Simulation summary

When CsKPbZn (Ama2, No. 40) is calculated with PET-OMat-S (machine-learned potential), the G$_{VRH}$ is 4.50 GPa, the Young's modulus E in the Hill approximation is 11.78 GPa, the ν$_{H}$ is 0.308, the polycrystalline longitudinal elastic wave velocity v$_{l}$ is 1.947 km s⁻¹, the transverse elastic wave velocity in the polycrystal is 1.026 km s⁻¹ and the θ$_{D}$ from elastic constants is 97.37 K.

We ran DFT (LDA) on As$_{4}$BiIn$_{8}$N$_{3}$ (P3m1, No. 156) (remark: doubtful: it includes the strain energy of another functional's geometry) and found that its formation energy per atom is 0.02 eV per atom.

When CuGe$_{2}$Mg$_{4}$Pd (P-6m2, No. 187) (ε_[1-100] = +1%, uniaxial) is calculated with PET-MAD-S 1.6 (machine-learned potential), the mean atomic volume is 17.8 Å³/atom.

When AcAs$_{2}$Li$_{3}$ (P-3m1, No. 164) is calculated with vdW-DF-cx (remark: doubtful: it includes the strain energy of another functional's geometry), the formation energy per atom is -1.00 eV per atom.

We ran DFT-PBEsol on NaLaIn2I6 (R3) and found that its directional harmonic mean hole mass ⟨1/m$_{h}$*⟩⁻¹ is 1.097 m_e.

We ran DFT-HSE06 on Bi$_{2}$O$_{6}$SnSr (R3, No. 146) ((10-10)-plane biaxial strain: -0.8%) and found that its c is 15.13 Å, its ρ$_{calc}$ is 7.065 g/cm³, its average nearest-neighbor distance ⟨d$_{NN}$⟩ is 2.114 Å, its d$_{min}$(Bi–first shell) is 2.090 Å, its d$_{max}$ from Bi to its first coordination shell is 3.192 Å and its out-of-plane strain normal to (10-10) is 8.771 %.

When Al$_{6}$As$_{7}$In$_{2}$P (P3m1, No. 156) is calculated with DFT (LDA), the electron effective mass m* is 0.08 m_e.

When Gd$_{3}$InO (Pm-3m, No. 221) is calculated with DFT-PBEsol, the magnetic moment is 4.26 μ_B/atom.

We ran SCAN+rVV10 on Cl$_{10}$H$_{6}$Pb$_{4}$Si$_{4}$ (P-1, No. 2) (pressurized to 3 GPa) and found that its calculated minimum vertical band gap is 2.200 eV.

We ran DFT-PBEsol on Ir3Fe3Pd (Cmcm) (on the lattice of Ir3Fe3Ni) and found that its density of electronic states g(E) within roughly 0.4 eV on either side of the Fermi level is 1.117 states/eV per atom and its maximum site-projected spin moment is 2.318 μ_B.

We ran DFT-r2SCAN on Cs$_{3}$O$_{8}$Rb (C2, No. 5) and found that its density of electronic states g(E) within roughly 0.4 eV on either side of the Fermi level is 1.345 states/eV per atom.

We ran r²SCAN+rVV10 on Mo3VSe8 (Imm2) and found that its formation energy per atom is -0.75 eV per atom.

We ran M06-SX on F$_{8}$TlV (Amm2, No. 38) (ε_[001] = +2%, uniaxial) and found that its calculated band gap is 3.79 eV.

We ran MS-B86bl on AsC$_{2}$SnTa$_{4}$ (P-6m2, No. 187) and found that its formation energy per atom is -0.49 eV per atom.

When D022 NbPd3 (I4/mmm) (at 4 GPa) is calculated with DFT-r2SCAN, the density of electronic states g(E) within roughly 0.2 eV on either side of the Fermi level is 0.445 states/eV per atom and the average v$_{F}$ is 4.801 10⁵ m/s.

When Mo$_{3}$S$_{2}$Te$_{2}$ (C2/m, No. 12) is calculated with DFT (LDA), the density of electronic states g(E) within roughly 0.2 eV on either side of the Fermi level is 0.685 states/eV per atom.